Q: What does PBEsol+DMFT at 600 K with a fixed double counting, paramagnetic give for TiNb3Te6 (P6322) (double counting: fixed, kelvin: 600)?
A: The DMFT spectral gap in the paramagnetic state is 0.0 eV, the DFT+DMFT mass enhancement factor is 2.40, the Sommerfeld constant per formula unit calculated within DMFT is 88.2 mJ/(mol K²), the largest PM-state long-lived site magnetic moment along one axis calculated with DMFT is 1.20 μ_B and the maximum instantaneous local moment along a single axis (DMFT) is 1.83 μ_B.

Task: estimate the PBEsol+DMFT at 600 K with a fixed double counting, paramagnetic result for V2Mn2Fe2Si5 (No. 72) (double counting: fixed, kelvin: 600).
Answer: DMFT spectral gap in the paramagnetic state 0.0 eV, DFT+DMFT mass enhancement factor 1.80, Sommerfeld constant per formula unit calculated within DMFT 64.8 mJ/(mol K²), largest PM-state long-lived site magnetic moment along one axis calculated with DMFT 0.67 μ_B and maximum instantaneous local moment along a single axis (DMFT) 1.99 μ_B